DFT results

Task: estimate the LAK ΔSCF on r2SCAN geometries result for a Ga atom (neighbours O at 1.81, 1.85 and 1.99 Å; H at 1.55 Å; nearest metal Zn at 2.70 Å; 1.55 Å from the defect) at interstitial H (charge -1; as H on metal; nearest metals Ga at 1.6 Å, Zn at 3.0 Å, In at 3.0 Å, Zn at 3.1 Å and Ga at 3.2 Å) in amorphous phase of InGaZnO4 (270 K/ps quench) (remark: not checked against measurements; a learned potential made the glass; usually not the lowest form at this charge; includes a lasting rearrangement of the glass; without the cell's charged background, about 0.2 eV higher per unit of positive charge).
Answer: Ga 2p chemical shift in binding energy, referenced to the average of all Ga sites in the defect-free film -0.22 eV

Task: estimate the r2SCAN-D4//ωB97X-D3(BJ) result for the gas-phase dissociation SiMeI3 → SiI3 + CH3 (remark: not checked against measurements).
Answer: bond dissociation energy at 0 K 3.28 eV

Task: estimate the r2SCAN+rVV10 result for a bilayer van der Waals heterostructure of HfS2 on ZrS2 with parallel AbC BcA stacking (sites lettered from the bottom, anions in capitals, strained to a common lattice) (remark: not checked against measurements).
Answer: relative energy with respect to AbC AbC stacking 20.97 meV per unit cell, d_int (distance between the layers' facing atomic planes) 3.147 angstrom, potential step ΔV (upper minus lower vacuum) 11.6 mV, interlayer shear mode of rigid layers 11.9 cm^-1, layer-breathing phonon frequency with the layers treated as rigid 33.8 cm^-1 and interlayer charge transfer (electrons moved from the lower to the upper layer) -0.32 ×10¹² cm⁻²

Task: estimate the PBEsol result for Be-doped rock-salt MgO (4 Be replacing Mg in 16 formula units) (one quasi-random cell, (111) film at 0% biaxial strain, space group P1) (remark: not checked against measurements; for one orientation of the dopants).
Answer: total-energy difference (strained minus stress-free cell) 0.0 meV per formula unit and average in-plane normal stress (positive in tension) 0.0 GPa

Q: What does rev-vdW-DF2//r2SCAN+rVV10 give for the etch step (*Ge)(*GeH)(*Si)SiH + HF(g) → (*Ge)(*GeH)SiHF + *SiH (HF breaking the Si-Si back bond) on Si0.5Ge0.5(100)-(2×1), with one H on each dimer atom (at the Si that starts bonded to H at 1.49, Si at 2.36, Ge at 2.40 and Ge at 2.45 Å, whose 2.36 Å bond breaks, 1.22 nm² cell) (remark: not checked against measurements; one random arrangement of the alloy)?
A: The energy change on adsorption of the intact reactant (negative if bound) is -0.20 eV and the product energy minus the sum of the isolated reactant energies is -0.53 eV.

Task: estimate the r2SCAN+rVV10 result for one CH4 molecule in organosilicate glass (SiCOH) with one methyl group to each Si (modelled as Si22C22O33H66) (at one cell's lowest site, centred 2.81 Å from the nearest atom of the undisturbed glass, closest contact H to H 2.43 Å, at rest) (remark: the glass is a bond-switching model).
Answer: harmonic wavenumber ν̃ of the 7th highest guest mode in a rigid glass matrix 1320 cm^-1, harmonic wavenumber ν̃ of the 8th highest guest mode in a rigid glass matrix 1310 cm^-1, harmonic wavenumber ν̃ of the 9th highest guest mode in a rigid glass matrix 1300 cm^-1, harmonic wavenumber ν̃ of the 10th highest guest mode in a rigid glass matrix 200 cm^-1, harmonic wavenumber ν̃ of the 11th highest guest mode in a rigid glass matrix 160 cm^-1 and harmonic wavenumber ν̃ of the 12th highest guest mode in a rigid glass matrix 120 cm^-1

Q: What does RPBE//rev-vdW-DF2 give for the surface reaction SiCl(CH3)3_ads → Si(CH3)3_ads + Cl_ads on single-crystal Ru(0001) (remark: not checked against measurements)?
A: The reaction energy for separately adsorbed reactants and products is -0.53 eV.

Q: What does r2SCAN give for Cu in an interstitial position (Cu_i) in cobalt disilicide (CoSi2) (Fm-3m)?
A: The point-defect relaxation volume from a 192-site supercell calculation is 6.7 Å^3, the minimum interatomic distance between the defect atom and Si is 2.47 angstrom and the Bader charge of the Cu defect atom is 0.09 e.

Task: estimate the ωB97M-V/SMD//B3LYP-D4 result for the first intermediate in the aqueous cleavage of the Zn-O bond of Zn(OH)(H2O)2-OIn(OH)2(H2O) (a cluster model of an oxide of In, Ga, Zn or Sn, such as IGZO or ITO) by oxalic acid (3 further explicit waters, etchant at 1 mol/L, a path on which the metal first binds the new group; at this point: with the bond whole and a new group other than water on the metal).
Answer: Wiberg bond order (WBO) of the zinc–oxygen bond to the leaving group 0.16, q_IAO(central Zn) 1.58 e and IAO charge on the leaving O -1.01 e

Task: estimate the PBEsol result for polar orthorhombic (Pca21) Hf0.5Zr0.5O2 with Cr on 18.8% of the cation sites and compensating vacancies on 4.69% of the O sites (stress-free, one quasi-random Hf13Zr13Cr6O61 cell, single domain, axis 1 the long one and 3 along the polarization as counted from fluorite) (remark: not checked against measurements).
Answer: effective thin-film piezoelectric constant d33,f, clamped in plane, along c -6.33 pm/V

Task: estimate the ωB97M-V//r2SCAN+rVV10 result for the etch step (*Si)2(*SiH)Si(OH) + HF(g) + H2O(g) → (*Si)2(*SiH)SiF + H2O(g) + H2O(g) (HF replacing OH, with H2O as the proton's relay) on Si(100)-(2×1) bearing one H and one OH per dimer, with the OH groups lined up along one side of the row (1.18 nm² cell) (remark: not checked against measurements).
Answer: combined adsorption energy of the two reactant molecules before reaction (negative = exothermic) -1.37 eV, ΔE_r from isolated reactants to desorbed products -0.33 eV, reaction energy before product desorption, relative to the separated reactants -1.13 eV and ΔE_des for both gaseous products 0.80 eV

Q: What does rev-vdW-DF2 give for the surface reaction CF2O_ads → CFO_ads + F_ads on single-crystal W(110) (remark: not checked against measurements)?
A: The reaction energy for separately adsorbed reactants and products is -1.92 eV.

Q: What does a collision-limit estimate on PBE0-D3(BJ) give for the gas-phase reaction Nb(NtBu)F3 → Nb(NtBu)F2 + F (remark: not checked against measurements)?
A: The log₁₀ of the upper-bound high-pressure-limit rate coefficient in s⁻¹ at 200 °C is -46.9, the log₁₀ of the upper-bound high-pressure-limit rate coefficient in s⁻¹ at 300 °C is -35.6 and the log₁₀ of the upper-bound high-pressure-limit rate coefficient in s⁻¹ at 400 °C is -27.7.

Q: What does r2SCAN+rVV10 give for a C atom (bonded to O and Mo, and to Ti of the surface) of intact adsorbed Mo(CO)6 on clean TiN(100) (coverage 0.86 per nm²)?
A: The d(C–O) is 1.23 angstrom, the d(C–Mo) is 2.24 angstrom, the C–Ti bond length to the surface is 2.12 angstrom and the vertical position with respect to the top non-H surface atom prior to adsorption is 1.8 angstrom.

Q: What does PBEsol on r2SCAN geometries give for Mg_i in amorphous Cu50Ta50 (relaxed from the largest voids, mean over sites) (remark: the same calculation in r2SCAN missed its lab check; a learned potential made the glass; single hops understate the barrier to diffusion)?
A: The activation energy of the lowest-barrier elementary jump is 1.39 eV.

Task: estimate the HSE06 + Boltzmann transport with a constant relaxation time result for hafnium lead carbide MAX phase (r2SCAN structure) (remark: the same calculation in r2SCAN missed its lab check on Hall coefficients for a constant mean free path; so anisotropic that a polycrystal's value can lie far from the mean).
Answer: weak-field ordinary Hall coefficient at 295 K with the magnetic field along the a axis -4.33 ×10⁻¹⁰ m³/C, ordinary part of the weak-field Hall coefficient at 295 K for H//c (R_H < 0 if electron-like) -1.10 ×10⁻¹⁰ m³/C and orientationally averaged weak-field ordinary Hall coefficient at 295 K -3.25 ×10⁻¹⁰ m³/C

Q: What does r2SCAN give for an O atom (bonded to 1 Ga and 3 Zn; 3.63 Å from the defect) at an O vacancy holding two H (charge 0; as two H on metals; the missing O was bonded to 2 Ga and 1 Zn; nearest metals Zn at 1.9 Å, Ga at 1.9 Å, Ga at 2.1 Å, Ga at 3.0 Å and Ga at 3.1 Å) in non-crystalline In–Ga–Zn oxide with [In]:[Ga]:[Zn] = 1:1:4 (remark: such values missed their lab check; a learned potential made the glass; includes a lasting rearrangement of the glass)?
A: The C_Q(¹⁷O) is 3.00 MHz and the asymmetry η_Q of the quadrupole coupling tensor is 0.58.

Q: What does rev-vdW-DF2 give for Ta(NH3)F5 adsorbed on N-terminated ε-TaN(10-11) (remark: this method missed its lab check; some starts fell apart, so it may be short-lived)?
A: The E_form using solid Ta and HF, NH3 and H2 gases as references is -9.84 eV.

Q: What does LAK + Boltzmann transport with a constant mean free path give for Sc2BC2 (I4/mmm) (r2SCAN structure) (remark: the same calculation in r2SCAN missed its lab check; a component's sign depends on the scattering that is assumed)?
A: The weak-field ordinary Hall coefficient at 295 K with the magnetic field along the a axis is 0.340 ×10⁻¹⁰ m³/C, the ordinary part of the weak-field Hall coefficient at 295 K for H//c (R_H < 0 if electron-like) is -1.40 ×10⁻¹⁰ m³/C and the orientationally averaged weak-field ordinary Hall coefficient at 295 K is -0.241 ×10⁻¹⁰ m³/C.

Task: estimate the r2SCAN result for Ir in an interstitial position (Ir_i) in β-trisilicon tetranitride (net spin 1 μB at charge -2 and 0 μB at charge -3, in a metastable form at charge -3) (remark: one charge is never the lowest (negative U); such values missed their lab check).
Answer: luminescence band width at 0 K for capture of a hole by the defect with charge -3 0.54 eV

Task: estimate the transition-state theory on optB88-vdW//r2SCAN+rVV10 (no better than guessing on published processes) result for the initial uptake of MoO2Cl2 after the inhibitor acetylacetone (enol) (100 Pa; a layer with a one-molecule gap in each cell wherever it stays) on bare Ru(0001) vs. a-HfO2 (6.7 OH/nm²) (precursor at 10 Pa) (remark: r2SCAN+rVV10 missed its lab check on sticking probabilities; first steps on ideal surfaces, not a film's selectivity; one patch of a glass that a learned potential made; this approach missed its lab check on selectivity; uptake on HfO2 is rough; uptake on Ru(0001) may be too high).
Answer: base-10 logarithm of the uptake rate on Ru(0001) relative to HfO2 at 250 °C 0.0

Q: What does r2SCAN give for a Zn atom (bonded to 4 O; 3.48 Å from the defect) at interstitial H (charge -1; as a hydroxyl; nearest metals Zn at 2.3 Å, Zn at 2.6 Å, Zn at 2.6 Å, Zn at 2.6 Å and Zn at 2.7 Å) in non-crystalline In-Zn oxide of metal composition In:Zn = 1:2 (remark: not checked against measurements; a learned potential made the glass; it may ionize in a larger cell; metals trap two of the electrons, and in HSE06 such forms are almost never as stable as charge +1; without the cell's charged background, about 0.2 eV higher per unit of positive charge; with the core hole its sign may differ)?
A: The Zn 1s BE shift (initial state only) vs. mean Zn BE of the defect-free film is -0.03 eV and the ΔE_B(Zn 1s, initial state) with respect to the same site in the defect-free cell is 0.01 eV.

Q: What does r2SCAN+rVV10 give for BaTiO3 perovskite ((111) film clamped to the lattice of SrRuO3, space group R3m) (remark: not checked against measurements)?
A: The total-energy difference (strained minus stress-free cell) is 75.6 meV per formula unit, the average in-plane normal stress (positive in tension) is -8.8 GPa and the biaxial misfit strain (+ tensile, − compressive) is -2.40 %.

Task: estimate the rev-vdW-DF2 result for the platinum (111) surface with adsorbed CO (1.29 nm² cell) (remark: the surface itself rearranges; a forced packing, past saturation).
Answer: work function for an areal density of 15.5 adsorbates per nm² 5.86 eV and mean Bader partial charge summed over each adsorbate, at 15.5 adsorbates per square nanometer -0.09 e

Q: What does HSE06-D3(BJ)//r2SCAN+rVV10 give for the reaction O-H* + MoO2Cl2 → O-MoO2Cl* + HCl at a full inhibitor layer of trimethoxy(phenyl)silane (bound by SiPh(OMe)3 + H* → SiC8H11O2* + CH4O; 2.1 per nm²), less one molecule per cell, on non-crystalline SiO2 with 4.1 surface OH groups per square nanometer (1.45 nm² cell) (remark: not checked against measurements; one patch of a glass that a learned potential made; the reference layer relaxed to a lower form; the slab has a lower form)?
A: The apparent barrier (transition state vs. separated reactants) is -0.13 eV, the barrier height measured from the adsorbed state is 0.97 eV, the reaction energy to the adsorbed products, relative to the separated reactants is -0.45 eV and the overall energy change of reaction from isolated reactants to isolated products is -0.10 eV.

Q: What does HSE06 ΔSCF on r2SCAN geometries give for an O atom (neighbours Zn at 1.95 Å (which has 4 O), Ga at 2.06 Å (5 O), In at 2.10 Å (5 O), In at 2.34 Å (6 O)) in non-crystalline In–Ga–Zn oxide with [In]:[Ga]:[Zn] = 5:1:3 (defect-free, quenched sample 4) (remark: not checked against measurements; a learned potential made the glass)?
A: The O 1s chemical shift in binding energy, referenced to the average of all O sites in the defect-free film is 0.14 eV.

Q: What does transition-state theory on r2SCAN+rVV10 give for the reaction O-H* + WCl5 → O-WCl4* + HCl at a full inhibitor layer of aniline (bound by aniline + OH* → C6H6N* + H2O; 4.5 per nm²) on non-crystalline Al2O3 with 7.2 surface OH groups per square nanometer (1.11 nm² cell, gas at 10 Pa) (remark: not checked against measurements; from a constrained structure, not a true saddle; one patch of a glass that a learned potential made; the slab has a lower form; with estimated vibrations)?
A: The log10 of the pre-exponential factor for the reaction from the adsorbed state in s⁻¹ at 400 °C is 12.4 and the log k (base 10, k in s⁻¹) for the surface reaction from the adsorbed state at 400 °C is -9.6.

Task: estimate the PBEsol + Landauer transport result for the asymmetric 67° grain boundary (0 1 -3)/(-3 -2 3) in D023 Al3Zr (remark: the same calculation in r2SCAN missed its lab check on pure metals' clean boundaries; a form of nearly equal energy has another resistance).
Answer: area-specific resistance 2.68 fΩ m², average electron reflection coefficient, incident from the (0 1 -3) grain 51.3 %, average electron reflection coefficient, incident from the (-3 -2 3) grain 54.5 % and Landauer conductance per unit area 0.1975 ×10¹⁵ S/m²

Task: estimate the ωB97M-V/C-PCM//B3LYP-D4 result for aqueous-phase Ge–H bond breaking induced by HF2⁻ in the Ge(SiH3)3–H cluster representing SiGe (3 further explicit waters, etchant at 1 mol/L, direct path with no adduct) (remark: this method missed its lab check).
Answer: relative Gibbs energy of the pre-reactive complex (25 °C, separated reactants as zero) 36.3 kJ mol⁻¹, ΔG‡ vs. separated reactants (Ge–F formation, Ge–H cleavage, H transfer, 25 °C) 144.9 kJ mol⁻¹ and Gibbs free energy of the product complex relative to the separated reactants at 25 °C 27.8 kJ mol⁻¹

Q: What does TASK on r2SCAN geometries give for heavily gallium-doped In2O3 (Ia-3) with 6.25% indium-site substitution (1.9×10²¹ cm⁻³) (periodic array of neutral dopants, site beside 6 O, at the undoped r2SCAN lattice, site symmetry -3, no spin-orbit coupling) (remark: not checked against measurements; another form is close in energy, and other methods may prefer it)?
A: The conduction band velocity renormalization v/v_undoped at the nominal Fermi level for one electron per dopant (corrected for Brillouin-zone folding) is 0.99, the fraction of spectral weight remaining in the unfolded conduction band at the one-electron-per-dopant filling level is 99 %, the projection of the conduction band onto Ga atoms at the Fermi energy for one electron per dopant atom is 2.3 % and the site-projected conduction-band weight (replaced atom, before doping, at the level reached with one electron per dopant) is 3.4 %.

Q: What does HSE06 give for Fe on Si's site in Si2N2O (Cmc21) (charge -1, spin 5/2, about C1 symmetry, nucleus: Si with 1 O at 1.58 Å and 3 N at 1.73 to 1.74 Å, 3.18 Å from the atom with the most spin) (remark: the isotropic part lacks core polarization)?
A: The ²⁹Si HFC A_xx (principal value of smallest magnitude) is -4.20 MHz, the median-magnitude eigenvalue of A(²⁹Si) is -4.28 MHz and the silicon-29 hyperfine interaction along the principal axis of strongest coupling is -6.54 MHz.

Task: estimate the ωB97X-D3(BJ) result for the TS of the addition reaction VOCl3(g) + SiH4(g) → V(SiH3)(OH)Cl3(g) (singlet path).
Answer: H-Si distance (breaking bond) 1.90 angstrom, bond order (Mayer) of the H–Si bond undergoing cleavage 0.24, forming V–Si bond length 2.62 angstrom, Mayer bond order between the bond-forming V and Si atoms 0.66, forming H–O bond length 1.27 angstrom and Mayer bond order between the bond-forming H and O atoms 0.41